First-principles data

Compound; Symmetry; Functional; Electronic DOS in a window of about ±0.2 eV centered on the Fermi energy [states/eV per atom]
Ca2AgZn; #123; optB88-vdW; 0.809